Computed values

Task: estimate the r2SCAN+rVV10 result for Mg4ON2 (R3m).
Answer: E_form -1.45 eV per atom

Q: What does r²SCAN give for Li2Ti4N5 (lithium titanium nitride) (P-3m1)?
A: The cell volume per atom is 9.1 Å3/atom.

Q: What does r²SCAN give for a Ca23HgSb8(BO3)8(0001) slab (P3) (remark: may be polar)?
A: The E_surf is 0.90 J/m².

Q: What does r²SCAN give for a dilute As dopant in LiCoGe2 (lithium cobalt germanide) (Fm-3m)?
A: The enthalpy of solution of As is 0.03 eV, the ΔH_sol(As) at saturation is 1.60 eV, the ΔV_rel(As) is 2.7 Å3 and the excess of the dissolution enthalpy at saturation over its element-referenced value is 1.57 eV.

Task: estimate the r2SCAN+rVV10 result for C2H6BPO3 (P3).
Answer: net magnetization 0.00 Bohr magnetons per atom

Task: estimate the r²SCAN result for Sc2In(AsO4)3 (Imma).
Answer: K0 159 GPa

Task: estimate the r²SCAN result for Ag14Sb12O37 (R3).
Answer: net magnetization 0.00 Bohr magnetons per atom

Task: estimate the r²SCAN result for a Be4Se3S(11-20) slab (P3m1).
Answer: E_surf 0.49 J/m²

Q: What does r²SCAN give for Ca2AgSi2 (calcium silver silicide) (C2/m)?
A: The shear elastic modulus is 41 GPa and the Young modulus is 100 GPa.

Q: What does the study of a defect (r2SCAN, against HSE06's band edges) give for a Si-on-Al substitution (SiAl) in CdInAlGeP4 (I-4)?
A: The defect formation energy E_f (EF at midgap, most favorable chemical potentials) is 0.01 eV.

Task: estimate the QSGW with the vertex result for SrHfN2 (P4/nmm).
Answer: vertex-corrected QSGW band gap 3.31 eV and smallest direct gap in vertex-corrected quasiparticle self-consistent GW 3.31 eV

Task: estimate the r²SCAN result for KSi18C18H12Br (P312).
Answer: E_form -0.29 eV per atom

Task: estimate the r²SCAN result for Na11TlRh6F36 (P3).
Answer: cell volume per atom 13.2 Å3/atom

Q: What does HSEsol give for Pb16PdZr3Ti12O48 (Pm)?
A: The calculated band gap including spin-orbit coupling is 2.86 eV, the calculated density is 8.05 g cm⁻³ and the energy above the convex hull of competing phases is 40 meV/atom.

Task: estimate the r2SCAN+rVV10 result for TbLu3Br6 (terbium lutetium bromide) (P2/m).
Answer: E_form -1.67 eV per atom

Task: estimate the phonons alone in PBEsol, with the spins held in order, at 300 K result for intermetallic Fe5Co3 (Im-3m).
Answer: phonon-limited electrical resistivity at 300 K 2.77 μΩ-cm and mean free path of conduction electrons at 300 K limited by lattice vibrations alone 54.2 nm

Q: What does r²SCAN give for intermetallic La2RuSn (Pnma)?
A: The E_form is -0.57 eV per atom.

Task: estimate the HSE result for Dy5Mo(BO3)6 (P-3) (remark: 4f levels left out).
Answer: calculated Eg 4.01 eV

Q: What does a learned potential, on slabs that it relaxed and DFT didn't give for AgAl3V2O10 (R-3m)?
A: The ⟨γ⟩_Wulff (MLIP-relaxed slabs, not DFT-relaxed) is 0.55 J/m², the area fraction of the dominant facet family in the Wulff shape (MLIP-relaxed slabs, no DFT relaxation) is 57 %, the Wulff shape flatness (MLIP-relaxed slabs, no DFT relaxation) is 4.34, the equilibrium crystal shape (ECS) elongation from MLFF-relaxed slabs without DFT relaxation is 1 and the sphericity of the equilibrium crystal shape from slabs relaxed with a machine-learning potential rather than DFT is 0.67.

Task: estimate the r²SCAN result for intermetallic NaTaPd5 (P4/mmm).
Answer: cell volume per atom 18.6 Å3/atom

Task: estimate the r²SCAN result for Mg8NbSb3N12 (P2).
Answer: net magnetization 0.00 Bohr magnetons per atom

Task: estimate the r²SCAN result for the (210) surface of TaRe (Pm-3m).
Answer: E_surf 3.81 J/m²

Q: What does r2SCAN+rVV10 give for BaPtIn (Pnma)?
A: The K0 is 62 GPa.

Task: estimate the r²SCAN result for BaLaAuZnSi2 (P3m1).
Answer: shear elastic modulus 37 GPa and Young modulus 94 GPa